First-principles data

Task: estimate the r2SCAN+rVV10 result for neutral H in an interstitial position (H_i) in rhombohedral Sn2Pb2SeTe3 in No. 166 (vs. pure elements, 32 atoms/cell).
Answer: defect formation enthalpy ΔHf 1.4 eV

Task: estimate the r2SCAN result for AlIn3NPAs2 in Pmm2.
Answer: mean atomic volume 23 Å³/atom

Task: estimate the HSEsol result for the (100) facet of tetragonal NiCoIr2 in No. 119 (film 5.4 angstroms in thickness) (remark: doubtful: it includes the strain energy of another functional's geometry).
Answer: specific surface energy 1.8 J m-2

Task: estimate the PBEsol result for tetragonal GaAuMg2Se4 in No. 121.
Answer: hole conductivity effective mass (directional harmonic mean) 0.370 m0, Hill shear modulus 15.87 GPa, E_Hill 43.53 GPa, single-crystal elastic constant C11 70.61 GPa and single-crystal elastic constant C12 53.61 GPa

Q: What does MACE-MPA-0+D3(BJ) (machine-learned potential) give for Sb2Te5 in C2/m (remark: doubtful: it relaxed to a cell whose proportions differ from the given one's by over 8%; without LO-TO splitting)?
A: The maximum zone-center phonon frequency (no LO-TO splitting) is 152 1/cm.

Q: What does r2SCAN give for tetragonal Al10Co2NiTi in No. 139?
A: The mean atomic volume is 15 Å³/atom.

Q: What does r2SCAN give for the (001) facet of tetragonal Cu6Pt in No. 139 (film 11.4 angstroms in thickness)?
A: The work function φ is 4.5 eV.

Q: What does HISS give for a neutral Te self-interstitial (Te_i) in tetragonal ScTe in No. 129 (supercell size: 32 atoms)?
A: The average DOS within approximately ±0.4 eV of the Fermi level is 0.471 states/eV per atom.

Task: estimate the SevenNet-0 (machine-learned potential) result for tetragonal Ni4Co4Ti in No. 139.
Answer: single-crystal elastic constant C44 94.19 GPa, highest phonon frequency at q = 0 for the cell used in the calculation 253.6 1/cm, mixing enthalpy with respect to I4/mmm TiNi8 and I4/mmm TiCo8 55.54 meV per atom, Poisson's ratio (Hill) 0.311, polycrystalline P-wave velocity 5.206 km/s and polycrystalline shear wave velocity 2.724 km/s

Task: estimate the r2SCAN+D3(BJ) result for a sheet of NbSnSe4 in C2/m (2 layers).
Answer: distance between the outermost atomic planes 9.203 Å and average spacing between adjacent layers 6.055 Å

Task: estimate the LDA result for a neutral vacancy on the Al sublattice (V_Al) (8-fold site) in tetragonal Al3NiRh2 in No. 123 (supercell size: 24 atoms).
Answer: average DOS within approximately ±0.4 eV of the Fermi level 0.341 states/eV per atom

Q: What does r2SCAN give for Cr incorporated on the vanadium sublattice (Cr_V) in cubic VHfF6 in No. 225 (on 1 of 4 sublattice sites) (remark: doubtful: the cell's symmetry or starting geometry may have kept it from a lower structure)?
A: The calculated energy of the lowest unoccupied state relative to the highest occupied state is 0.000 eV.

Q: What does r2SCAN give for As incorporated on the Si sublattice (As_Si) in monoclinic Ge7Si in No. 11 (on 1 of 6 sublattice sites)?
A: The calculated energy of the lowest unoccupied state relative to the highest occupied state is 0.000 eV.

Q: What does SG4 give for Bi substituting for Sn (12-fold site) in Pt5Sn2 in P4/mmm (25% Bi)?
A: The average DOS within approximately ±0.4 eV of the Fermi level is 0.370 states/eV per atom.

Q: What does HSE06 give for orthorhombic CdCaCu4Si2Te8 in No. 38?
A: The electron band mass is 0.14 m0.

Task: estimate the r2SCAN+D3(BJ) result for a freestanding sheet of trigonal ZrCl in No. 164 (2L).
Answer: average DOS within approximately ±0.2 eV of the Fermi level 0.541 states/eV per atom

Task: estimate the r2SCAN result for a neutral vacancy on the Ba sublattice (V_Ba) in tetragonal MoZrBa2O6 in No. 139 (supercell size: 30 atoms).
Answer: mean outward relaxation of the nearest neighbours around the defect 0.038 Å and maximum atomic displacement in the host lattice 0.090 Å

Q: What does r2SCAN give for orthorhombic NbRb3Se3Te in No. 36?
A: The E_form is -1.2 eV atom⁻¹.

Task: estimate the vdW-DF-cx result for a neutral As vacancy (site 2 of 7) in In7AlPAs7 in Pmm2 (32-atom cell) (remark: doubtful).
Answer: total spin magnetic moment of the cell 0.021 μB and largest atomic spin magnetic moment 0.003 μB

Q: What does optB88-vdW give for the (010) facet of orthorhombic ZnBaO2 in No. 33 (film 11.0 angstroms in thickness)?
A: The CBM depth below vacuum is 1.9 eV.

Task: estimate the r2SCAN+D3(BJ) result for a neutral vacancy on the Ag sublattice (V_Ag) in hexagonal SnAgNb4C2 in No. 187 (vs. pure elements, 32 atoms/cell).
Answer: defect formation enthalpy ΔHf 1.9 eV

Task: estimate the HSE06 result for Zn incorporated on the Cu sublattice (Zn_Cu) in orthorhombic CuLaO3 in No. 74 (on 1 of 8 sublattice sites) (remark: doubtful: the cells may differ in a second way, such as a distortion that only some of them made, so their differences needn't come from the stated change).
Answer: substitution energy -2.7 eV

Q: What does PBEsol give for K incorporated on the La sublattice (K_La) (13-fold site) in orthorhombic AgRhLa2Mg4 in No. 38 (on 1 of 8 sublattice sites)?
A: The average DOS within approximately ±0.4 eV of the Fermi level is 0.607 states/eV per atom.

Q: What does r2SCAN give for Pt substituting for Pd in Cs2PbPdCl6 in Fm-3m (1 in 4)?
A: The lattice parameter along the a axis is 10.61 Å, the avg. dopant–NN distance (6 neighbors) is 2.460 Å and the relative change in mean atomic volume is 0.438 %.